GW (G0W0 from HSE06) run on Sc6InN7 (R-3) finished: calculated E_g = 1.8 eV
BEEF-vdW run on Cd₅MgS₆ (Cm, monoclinic) finished: volume per atom = 26 Å³/atom
PET-OMAD-S (machine-learned potential) run on Li₂KSeCl (I4mm, tetragonal) finished: volume per atom = 23 Å³/atom
HSE06+D3(BJ) run on V₂ZrS₃Se₃ (P3m1, trigonal) (remark: doubtful: it includes the strain energy of another functional's geometry) finished: formation energy from the elements = -1.2 eV/atom
DFT (LDA) run on IrRhCuSi (F-43m) finished: volume per atom = 12 Å³/atom
DFT-PBEsol run on AlB₂P₃ (P3m1, trigonal), external pressure of 5 GPa finished: length of lattice vector a = 3.307 Å, c lattice constant = 17.24 Å, density ρ = 2.878 g/cc, average nearest-neighbour interatomic distance = 2.009 Å, minimum first-shell distance around B = 1.945 Å, maximum first-shell bond length around boron = 2.009 Å
r2SCAN+D3(BJ)-ATM run on InLuB₂O₆ (R-3, rhombohedral) (remark: doubtful: it includes the strain energy of another functional's geometry) finished: formation energy from the elements = -2.8 eV/atom
hybrid DFT (HSE06) run on Zr2NbSb (Ama2) (remark: doubtful: it includes the strain energy of another functional's geometry) finished: formation energy from the elements = -0.4 eV/atom
DFT (r2SCAN) run on GaInS₂Se (Cm, monoclinic) finished: volume per atom = 25 Å³/atom
LDA (VWN) run on Sn₂Au₂Ba (P2₁/m, monoclinic) (remark: doubtful) finished: electronic density of states near the Fermi level (within about 0.2 eV) = 0.488 states/eV per atom
r2SCAN+rVV10 run on GeSnO (P3m1) finished: electronic density of states near the Fermi level (within about 0.2 eV) = 0.489 states/eV per atom, average electron speed at the Fermi level = 6.763 10⁵ m/s
EAM (force field) run on CuTi₃ (Pm-3n, cubic) finished: lowest optical phonon frequency at Γ (imaginary shown as negative) = 67.90 1/cm
HSE06+BSE run on GaAl2BN4 (I-42m), -3% biaxial strain in the (001) plane, other dimensions held finished: real part of the complex refractive index at 589 nm with excitonic effects = 2.259
EAM (force field) run on MoSi2-type AlAu₂, +1% biaxial strain parallel to (110) finished: E(ε) − E(0) = 1.826 meV/atom, mean in-plane normal stress in the tension-positive convention = 1.638 GPa
WC run on chalcopyrite AlGaN₂, -2.25% biaxial strain parallel to (001) finished: calculated E_g (direct) = 3.047 eV
DFT (r2SCAN) run on CsK2PO4 (I-42m), at 5 GPa finished: lowest optical phonon frequency at Γ (imaginary shown as negative) = 39.41 1/cm, mean clamped-ion dielectric constant = 2.570, polarization-averaged long-wavelength refractive index = 1.603, double refraction (n_e − n_o) = 0.007